Simulation summary

orthorhombic magnesium silicon nitride (Pna2$_{1}$); HSE06; magnetic moment per atom: 0.00 μ_B/atom
BiGa$_{2}$O$_{6}$ (P4$_{2}$/mnm); r²SCAN (remark: the magnetic order is undecided); magnetic moment per atom: 0.11 μ_B/atom
tungsten(VI) oxide (R3c); r²SCAN; magnetic moment per atom: 0.00 μ_B/atom
Ge$_{2}$Mg$_{3}$S$_{6}$Sn (P$\bar{3}$m1); HSE06+D3; magnetic moment per atom: 0.00 μ_B/atom